Calculated properties

WMo₂Si₆ [C222], (001)-oriented surface, 6.6 Å film / r²SCAN / surface energy σ: 2.10 J/m2
B1 InN, (001)-oriented surface, 11.8 Å film / PBE+D3 (remark: doubtful: it includes the strain energy of another functional's geometry) / surface energy σ: 1.16 J/m2